cesium americium fluoride (Cs₂AmF₆) [P3̄m1]
functional: r²SCAN
Am atomic magnetic moment μ(Am): 4.49 μ_B

intermetallic La₂Ni₄InGa [P3̄m1]
functional: r²SCAN
interband ε2 at 3 eV: 11
interband ε2 at 5 eV: 7.1

hafnium zinc oxide (Hf₆Zn₆O) [Fd3̄m]
functional: r²SCAN
modulus of elasticity in shear: 67.8 GPa
E-modulus: 174 GPa
lateral contraction ratio ν: 0.28
mass per unit volume: 11.7 g/cm³
hydrostatic bulk modulus: 134 GPa
universal anisotropy index A^U: 0.00

indium titanium oxide (In₂Ti₂O₇) [C2/m]
functional: r²SCAN
incompressibility: 142 GPa

lithium gold gallium selenide (LiAuGa₂Se₄) [I4̄]
functional: r²SCAN
volume: 23.9 Å³/atom

intermetallic Ta₃Mn₂ [P4/mmm]
functional: r²SCAN
closest Ta–Mn contact distance: 2.64 angstrom
Ta–Ta nearest-neighbor distance: 2.87 angstrom

CrSiO₂ [P2/c]
functional: r2SCAN+U
net magnetic moment μ: 0.00 Bohr magnetons per atom

intermetallic MgPdSn₂ [Cmcm]
functional: r²SCAN
product of resistivity and electron mean free path along the least favourable axis: 17.7 ×10⁻¹⁶ Ω m²